At the transition-state theory on rev-vdW-DF2 level, a single Mn adatom on bare θ-TaN(0001), ending in Ta (remark: the same calculation in r2SCAN+rVV10 missed its lab check on barriers; only a scale, as the barrier is under 3 kT) shows an adatom hop rate per path along the easy diffusion direction at 25 °C of 1.2e+11 s⁻¹, an adatom hop rate per path along the easy diffusion direction at 100 °C of 1.7e+11 s⁻¹, an adatom hop rate per path along the easy diffusion direction at 250 °C of 2.4e+11 s⁻¹ and an adatom hop rate per path along the easy diffusion direction at 400 °C of 3e+11 s⁻¹.
At the r2SCAN level, the Al–Mg complex (AlZn–MgZn) in zincite (ZnO) (charge +1, atom: O with 1 Al at 1.79 Å, 1 Mg at 2.01 Å and 2 Zn at 2.05 Å, 1.8 Å from the defect) shows a QTAIM atomic charge of O in the ground state of -1.51 e and a change in O Bader charge relative to the perfect crystal of -0.24 e.